Compound & System & Theory & Remark & Result \\
\hline
atomic Cl adsorbed on α-cristobalite SiO2(101) with 4.9 OCH3 per nm² & coverage 0.61 per nm², reacted: CH3Cl (with CH3 from the surface, unbound) & RPBE-D3//r²SCAN+rVV10 & not checked against measurements; other products may be lower & energy of reactive adsorption from the gas phase, negative for exothermic adsorption -0.91 eV \\
gaseous AlH(SiMe3)⁺ & singlet, cation of: hydrido(trimethylsilyl)aluminium & ωB97X-D3(BJ) & - & centre-to-ligand Al–H distance 1.573 Å; aluminum–silicon distance 2.489 Å; H-Al-Si bond angle 180 degrees \\